Calculations on a neutral O interstitial in Hg2ZnTe3 (space group C2) (24-atom cell, from the pure elements) with PBE+D4 (remark: doubtful: it includes the strain energy of another functional's geometry) yield a formation energy E$_{f}$ of -1.16 eV.
Calculations on the neutral point defect $\mathrm{V_{Te}}$ (site 4 of 4) in orthorhombic diindium tritelluride (space group Immm, #71) (30-atom cell, In-rich) with r2SCAN (remark: doubtful: it includes the strain energy of another functional's geometry) yield a formation energy E$_{f}$ of -1.17 eV.
Calculations on the neutral point defect $\mathrm{V_{N}}$ (site 6 of 8) in monoclinic Ge$_{2}$SiN$_{4}$ (space group Pm, #6) (28-atom cell, from the pure elements) with r²SCAN+D3(BJ) (remark: doubtful: it includes the strain energy of another functional's geometry) yield a formation energy E$_{f}$ of 3.00 eV.
Calculations on the neutral point defect $\mathrm{V_{Mg}}$ in MgCu$_{2}$ Laves phase (24-atom cell, Cu-rich) with PBE yield a formation energy E$_{f}$ of 1.06 eV.
Calculations on a neutral C vacancy (next to 1 Si and 3 Sn) in SnSiC2 (space group P3m1) (36-atom cell, from the pure elements) with PBEsol yield a formation energy E$_{f}$ of 1.02 eV.
Calculations on the neutral point defect $\mathrm{V_{Hf}}$ in trigonal HfReSi (space group P31m, #157) (27-atom cell, from the pure elements) with optB88-vdW (remark: doubtful: it includes the strain energy of another functional's geometry) yield a formation energy E$_{f}$ of 4.76 eV.
With PBE, we obtain for the neutral point defect $\mathrm{C_{P}}$ in trigonal Nb$_{4}$BCP$_{2}$ (space group P$\bar{3}$m1, #164) (32-atom cell, from the pure elements) (remark: doubtful: it includes the strain energy of another functional's geometry) a formation energy E$_{f}$ of 2.06 eV.
With MACE-MPA-0 (machine-learned potential), we obtain for the neutral point defect $\mathrm{V_{Co}}$ (next to 6 Co, 1 Ge and 6 Si) in rhombohedral Co$_{4}$GeSi$_{3}$ (space group R3, #146) (32-atom cell, from the pure elements) a formation energy E$_{f}$ of 1.48 eV.
With MACE-MPA-0 (machine-learned potential), we obtain for the neutral point defect $\mathrm{V_{P}}$ in marcasite-type ruthenium diphosphide (24-atom cell, Ru-rich) a formation energy E$_{f}$ of 2.19 eV.
With PBEsol, we obtain for the neutral point defect $\mathrm{Au_{i}}$ in tetragonal RbLaAu$_{4}$O$_{8}$ (space group I$\bar{4}$, #82) (28-atom cell, from the pure elements) a formation energy E$_{f}$ of 4.28 eV.
With MACE-MPA-0 (machine-learned potential), we obtain for the neutral point defect $\mathrm{O_{i}}$ in trigonal PbSi$_{5}$C$_{6}$ (space group P3m1, #156) (36-atom cell, from the pure elements) a formation energy E$_{f}$ of -0.53 eV.
Calculations on the neutral point defect $\mathrm{Si_{Ge}}$ (site 2 of 3) in monoclinic Ge$_{3}$Si$_{3}$N$_{8}$ (space group Cc, #9) (28-atom cell, from the pure elements) with PBE yield a formation energy E$_{f}$ of -2.31 eV.
Calculations on the neutral point defect $\mathrm{Sb_{Li}}$ (next to 3 In, 6 Li, 4 Na and 1 Sb) in rhombohedral Na$_{2}$Li$_{4}$InSb (space group R$\bar{3}$m, #166) (32-atom cell, from the pure elements) with AM05 (remark: doubtful: it includes the strain energy of another functional's geometry) yield a formation energy E$_{f}$ of -0.25 eV.
With PBE, we obtain for the neutral point defect $\mathrm{O_{i}}$ in trigonal Ge$_{2}$Si (space group P3m1, #156) (36-atom cell, Si-rich) a formation energy E$_{f}$ of -2.03 eV.
Calculations on the neutral point defect $\mathrm{O_{i}}$ in rhombohedral magnesium metagermanate (space group R32, #155) (40-atom cell, from the pure elements) with MACE-MPA-0 (machine-learned potential) yield a formation energy E$_{f}$ of 2.09 eV.
Calculations on a neutral In interstitial in InGa2N3 (space group P3m1) (36-atom cell, from the pure elements) with PW91 (remark: doubtful: it includes the strain energy of another functional's geometry) yield a formation energy E$_{f}$ of 7.56 eV.